[isotropic Eliashberg theory in PBEsol] Ba2Cu2Ga (P-3m1): isotropic Eliashberg T_c = 2.0 K
[DFT (r2SCAN)] ScTa3O6 (P6_322): optical dielectric constant = 8.58, lowest optic-mode frequency ω_opt,min = 64 cm^-1, highest optical phonon frequency for q → 0 including the nonanalytic term = 698 cm^-1, maximum refractive index n over all polarization directions = 3.21, maximum principal value of the scandium Born effective charge tensor = 7.31 e